Computed values

Crystal, Space group, Method, Formation energy [eV/atom]
anti-K2NiF4-type Ba4As2O, -, r2SCAN, -1.77
ReGaSi, "P4/nmm, No. 129", r2SCAN+rVV10, -0.34
Na2Li3Hg2Bi5, I4mm, r2SCAN+rVV10, -0.32
Li4O(SO4), F-43m, r2SCAN+D4, -1.97